DFT results

- cubic boron nitride (BN) (F-43m), pair made of a S atom occupying a N lattice site and a S atom occupying a N lattice site, charge 0: r2SCAN (remark: such values missed their lab check) mean initial-state N 1s core-level shift (ΔBE) from the perfect lattice for 2 atoms in the shell 3.4 Å from the defect center, highest in value of the shell's 3 environments 0.45 eV, N 1s binding energy shift relative to defect-free bulk in the initial-state approximation (single atom 4.7 Å from the defect centre) -1.71 eV
- wurtzite GaN (P63mc), Ir on Ga's site, charge +2: r2SCAN (remark: such values missed their lab check) ΔE_B(N 1s) relative to the perfect crystal (initial state, mean of 3 atoms 1.9 Å from the defect centre) 2.17 eV, N 1s binding energy shift relative to defect-free bulk in the initial-state approximation (single atom 2.0 Å from the defect centre) 2.06 eV, N 1s binding energy shift relative to defect-free bulk in the initial-state approximation (single atom 3.1 Å from the defect centre) 0.91 eV